* polar orthorhombic (Pca21) ZrO2 with uncompensated vacancies on 1.56% of the O sites, (001) film at +2% biaxial strain, Zr32O63 cell, uniform polarization reversal with oxygen crossing the cation planes, through Pbcm: r2SCAN meta-GGA (remark: not checked against measurements) switching barrier 142.9 meV per formula unit, energy of the reversed state relative to the start, with the dopants left in place -0.1 meV per formula unit, spontaneous polarization (half the charge switched along c) 71.1 μC/cm²
* amorphous gallium zinc oxide with an atomic Ga:Zn ratio of 1:1, Zn atom (bonded to 4 O at 1.90 to 2.11 Å), defect-free, quenched sample 6: LAK on r2SCAN geometries (remark: such values missed their lab check; a learned potential made the glass) quadrupole coupling C_Q of ⁶⁷Zn -26.7 MHz
* the reaction I2* → 2 I* on N-terminated ε-TaN(10-11): harmonic transition-state theory on optB88-vdW//rev-vdW-DF2 (remark: the same calculation in rev-vdW-DF2 missed its lab check on barriers; no saddle, as the path falls straight to the products; a reactant or product has no intact minimum) log10 of the backward rate constant in s⁻¹ (300 °C, per site at unit coverages) -25.6
* zinc-blende SiGe, Zn_Si center, an ordered alloy, charge 0, spin 1, about C3v symmetry: DD-PBE0 on HSE06 geometries (remark: probably depends on the cell's size) net spin on all the Ge atoms 1.09 electrons, net spin on all the Si atoms 0.77 electrons, net spin on all the Zn atoms 0.13 electrons